First-principles data

OFR2 gives a scandium atom occupying an aluminum lattice site (site 1 of 2) in D022 titanium trialuminide [I4/mmm, No. 139] (1 in 27) a DOS within ~0.4 eV of EF of 0.502 states/eV per atom.
r2SCAN predicts that an antimony atom occupying a tellurium lattice site (site 2 of 2) in LaY2In3Te6 [C2/m, No. 12] (1 in 18) has an a of 7.769 Å, a b of 13.44 Å, a unit cell dimension c of 8.396 Å, a ⟨d⟩ from the doped site to its 6 NNs of 3.151 Å and a ΔV/V (per-atom volumes) of -1.336 %.
BEEF-vdW predicts that Sc5As4Se [Immm] has a DOS within ~0.2 eV of EF of 0.221 states/eV per atom.
PBEsol gives an aluminum atom occupying a lead lattice site (site 3 of 4) in ordered PbSe0.625Te0.375 [P2/m, No. 10] (1 in 16) an a of 7.601 Å, a b of 4.389 Å, a unit cell dimension c of 14.44 Å, a ⟨d⟩ from the doped site to its 6 NNs of 2.794 Å and a ΔV/V (per-atom volumes) of -1.867 %.
PBEsol gives a Ti4NiGaN2(11-20) slab [P-6m2, No. 187] (4.4 Å film) a work function Φ of 3.60 eV.
PBEsol gives a neutral platinum-on-magnesium antisite defect in MgTiPt6 [P4/mmm, No. 123] (32-atom cell) a DOS within ~0.4 eV of EF of 0.723 states/eV per atom.
MACE-MPA-0 (machine-learned potential) gives a neutral tantalum monovacancy (site 3 of 3) in Hf3Ta3NbC7 [P1, No. 1] (28-atom cell, from the pure elements) a formation energy of 5.81 eV.
PBEsol predicts that a neutral As vacancy in Rb2AsP2 [Fmmm] (30-atom cell) (remark: doubtful: the moment doesn't fit the electron count, so bands are partly filled on this k-mesh) has a net μ_spin per cell of 0.704 μ_B and a maximum local spin moment of 0.083 μ_B.
HSEsol gives the (001) surface of NbNi2 [I4/mmm] (11.7 Å film) (remark: doubtful: it includes the strain energy of another functional's geometry) a surface energy of 2.83 J m-2.
r2SCAN predicts that Ra2SH2 [I4/mmm, No. 139] has a G_Hill of 15.35 GPa, a Young's modulus (Voigt–Reuss–Hill average) of 40.33 GPa, a C11 of 75.22 GPa, a C12 of 11.92 GPa, a C13 of 19.15 GPa and a C33 of 74.51 GPa.
r2SCAN predicts that a ruthenium atom occupying an antimony lattice site in In4N2PSb [Amm2, No. 38] (1 in 4) has a DOS within ~0.4 eV of EF of 0.182 states/eV per atom.
LDA predicts that a neutral selenium monovacancy (next to 1 Mg and 3 Zn) in Mg2Zn4S3Se3 [Cm, No. 8] (48-atom cell, from the pure elements) (remark: doubtful: it includes the strain energy of another functional's geometry) has a formation energy of 3.91 eV.
LAK predicts that a Ba3MgGe2(010) slab [Ibam, No. 72] (23.0 Å film) has a valence band maximum below the vacuum level of 2.16 eV.
PBEsol gives Rb2LiTiCl6 [P-3m1, No. 164] a bulk modulus of 15 GPa.
HSE06 predicts that the (110) surface of W8Cr [I4/mmm] (13.2 Å film) has a work function Φ of 5.03 eV.
EAM (force field) predicts that WCo5Pt6 [Cmmm, No. 65] has a bulk modulus of 240 GPa.
HISS predicts that ScNi2P2 [I4/mmm] has a DOS within ~0.4 eV of EF of 0.209 states/eV per atom.
r2SCAN predicts that Ta substituting for Zn in ilmenite-type ZnGeO3 [R-3] (1 in 8) has an a of 5.063 Å, a unit cell dimension c of 13.97 Å, a ⟨d⟩ from the doped site to its 3 NNs of 1.965 Å and a ΔV/V (per-atom volumes) of 4.777 %.
r2SCAN gives a Hg3SeTe2(010) slab [Imm2, No. 44] (13.6 Å film) a valence band maximum below the vacuum level of 5.11 eV.
PBEsol gives Y3UBi4 [Pm-3m, No. 221] a total magnetic moment per atom of 0.35 Bohr magnetons per atom.
LDA predicts that a Co2WSi2(100) slab [I4/mmm, No. 139] (7.0 Å film) has a work function Φ of 5.21 eV.
RS-DDH predicts that a neutral S-on-Cl antisite in AlSCl [P21/m] (48-atom cell) (remark: doubtful) has a calculated maximum bandgap in the neighbourhood of the Fermi energy of 3.207 eV.
MACE-MPA-0+D3(BJ) (machine-learned potential) predicts that Lu4SO7 [Cm, No. 8] has an E_form of -2.94 eV/atom.
r2SCAN gives FeCo5 [P4/mmm] a DOS within ~0.2 eV of EF of 0.625 states/eV per atom, an electron spin polarization in an energy window around EF of -60.70 % and a maximum local spin moment of 2.892 μ_B.